Simulation summary

With PET-OMAD-S (machine-learned potential), we obtain for monoclinic BaCaSi<sub>4</sub> [P2/m, monoclinic] a compression modulus of 58 GPa.

Calculations on rock-salt ClCs with HSE06 yield a calculated bandgap of 6.1 eV. Measurements on ClCs (Pm-3m) find a band gap of 8.1 eV.

Calculations on cubic CaMn<sub>4</sub>Ni<sub>3</sub>O<sub>12</sub> [Im-3, cubic] with r2SCAN yield a net spin moment of 0.3 μB/atom.

Calculations on trigonal Cd<sub>4</sub>S<sub>3</sub>Te [P3m1, trigonal] (-1.2% (0001) biaxial strain) with PBEsol yield a mean atomic volume of 27 A^3/atom.